Calculated properties

DFT (r2SCAN) gives Sc5Au (space group C2/m, monoclinic) (remark: without LO-TO splitting) a highest optical phonon frequency at Γ of 229 cm^-1.
r2SCAN+rVV10 predicts that CuMn2InTe4 (space group I-42m, tetragonal) has an average electron effective mass of 0.59 m0.
PET-OMAD-S (machine-learned potential) gives 2H-Ag a lowest zone-center optical phonon frequency (negative if imaginary) of 76.78 cm^-1.
DFT (r2SCAN) gives MgSnSe2 (space group P3m1, trigonal) a calculated energy band gap of 1.55 eV.